Computed values

crystal, symmetry, theory, remark, bulk modulus K [GPa]
BaCF, "C2/m, no. 12", PET-MAD-S 1.6 (machine-learned potential), -, 48
LaYO₂Te, "I4mm, no. 107", HSE06, -, 78
In₄Ga₃As₄Sb₃, "R3m, no. 160", PET-OMat-S+D3(BJ) (machine-learned potential), -, 50
Pb₄SnSTe₄, "Cm, no. 8", PBEsol, -, 47
Al₃BN₂P₂, "P3m1, no. 156", PBEsol, -, 139
TiTaMoIr, "F-43m, no. 216", PBEsol, -, 254
half-Heusler TiNiGe, F-43m, HISS, -, 175
La₃Mn₂N₅, "Immm, no. 71", PET-OMat-S (machine-learned potential), not the ground state, 132
HfZn₃AlGa₂, "C2/m, no. 12", PBEsol, -, 89
Na2AgCl3, I4/mmm, PBEsol, -, 35
NaAlSe₂, "C2/m, no. 12", PET-MAD-S 1.6 (machine-learned potential), -, 20
NaLi₂Rh₃S₆, "R-3, no. 148", rev-vdW-DF2, -, 74
TlHgInCl₆, "P312, no. 149", r2SCAN, -, 20
RuRhCo₃, "Cm, no. 8", PET-OMat-S (machine-learned potential), -, 109
HfTi₃Cr₂Ir₂, "I4mm, no. 107", PBEsol, -, 210
IrRhGa₈Al₂, "I422, no. 97", HSE06, -, 105
titanium orthosilicate, "P-42₁m, no. 113", rigid-ion Morse (force field), -, 259
Ti₃NbCo₄Cu₂, "Amm2, no. 38", PET-OMat-S (machine-learned potential), -, 159
Ga₅N₂P₂Sb, "R3m, no. 160", PET-MAD-S 1.6 (machine-learned potential), -, 89
MgZrCo, Cmcm, PBEsol, -, 75
Ti₇Co₆, "R-3m, no. 166", EAM (force field), doubtful: it relaxed to a cell whose proportions differ from the given one's by over 8%, 139
Zr₃ZnO, "Cmcm, no. 63", MACE-MPA-0 (machine-learned potential), -, 142
Ta₄W₂Mo₃, "P-3m1, no. 164", PBEsol, -, 257
BaAlAs2O8, P-3m1, MACE-MPA-0 (machine-learned potential), -, 69